First-principles data

compound & system & theory & remark & result \\
\hline
gaseous RuI2(CO)4 & name: tetracarbonyldiiodoruthenium & r²SCAN-D4//ωB97X-D3(BJ) & not checked against measurements & vertical ionization energy 8.24 eV; adiabatic ionization energy (the cation is rearranged) 8.04 eV; adiabatic electron affinity (the anion is in loosely held pieces) 1.78 eV \\
gas-phase dissociation HfCl3(dmp) → HfCl3 + dmp & dmp: 3-dimethylaminopropyl & B2GP-PLYP-D3(BJ)//ωB97X-D3(BJ) & not checked against measurements & bond dissociation energy at 0 K 4.29 eV \\
aqueous Si–N cleavage in a silicon nitride cluster model (ring Si(NH2)2NH(SiH2NH)2, site Si(NH2)2-NH, etchant H3PO4) & microsolvated by 3 extra waters, 1 mol/L etchant, associative route & LC-ωPBE-D3(BJ)/SMD//B3LYP-D4 & this method missed its lab check; ωB97M-V's Si-N barriers are far below those from measured etch rates & Gibbs energy barrier at 25 °C (largest rise from the reactants or any minimum reached first) 15.6 kJ/mol; log10 of the Eyring rate per bond in s⁻¹ (25 °C, 1 mol/L of etchant) 10.1 \\
WF6 adsorbed on bare Pd(111) & coverage 0.95 per nm², intact & r²SCAN+rVV10 & - & deformation energy of the surface 0.00 eV; deformation energy of the adsorbate 0.04 eV; interaction energy of the deformed adsorbate and surface -0.60 eV; nonlocal dispersion term of the adsorption energy -0.33 eV \\
a-In-Zn-O (cation ratio In:Zn = 1:3) & Zn atom (neighbours O at 1.91, 1.93, 1.95 and 1.97 Å; nearest metal Zn at 2.78 Å; 2.51 Å from the defect) at interstitial H (charge +1; as a hydroxyl; nearest metals Zn at 2.4 Å, Zn at 2.5 Å, Zn at 2.5 Å, Zn at 2.5 Å and In at 2.6 Å) & LAK on r²SCAN geometries & such values missed their lab check; a learned potential made the glass & quadrupole coupling C_Q of ⁶⁷Zn 12.8 MHz; field-gradient asymmetry η 0.53 \\
gaseous HfCp2Br2 & name: dibromobis(cyclopentadienyl)hafnium & B2GP-PLYP-D3(BJ)//ωB97X-D3(BJ) & not checked against measurements & vertical ionization energy 8.39 eV; adiabatic ionization energy 8.23 eV; vertical electron affinity 0.30 eV; adiabatic electron affinity 0.72 eV; anion vertical detachment energy 0.98 eV \\
molybdenum (110) surface, bare before adsorption, with 4.8 × 10¹⁴ F atoms/cm² adsorbed & removal of one surface atom as MoF4(g), periodic surface cell, 0.84 nm² in area & rev-vdW-DF2//r²SCAN+rVV10 & not checked against measurements; an upper bound & removal energy (at the easiest site found, with any ligands taken from the surface) 7.28 eV \\
CH3N(CH2)CH2* on Al/Sc-terminated Al3Sc(111) & - & rev-vdW-DF2 & - & net Bader charge on the adsorbate -1.33 e; work function change on adsorption (one adsorbate per 1.16 nm²) -0.64 eV; highest harmonic wavenumber of the adsorbate 3027 cm-1 \\